First-principles data

crystal, space group, method, result
ScTiAl6, P4/mmm, DFT-PBEsol, volume 16.1 Å³/atom
RbN3, P4/mmm, DFT-r2SCAN, mean electron mass 0.64 m_e
ZrWN2, P-6, DFT-PBEsol, bulk modulus 296 GPa
Al2AsSb, C222, DFT-r2SCAN, hole mass (harmonic mean over directions) 0.273 m_e